Simulation summary

| Compound | Symmetry | Theory | Result |
|---|---|---|---|
| TlAs3O8 | P-3 | r2SCAN | electron mass (in the ab plane) 0.67 m_e; electron mass (along c) 1.8 m_e |
| Cr3TlO8 | C2/m | r2SCAN+U | electron mass (along b) 2.2 m_e; electron mass (at 15° from a) 7.9 m_e; electron mass (at 15° from the normal to the ab plane) 12 m_e |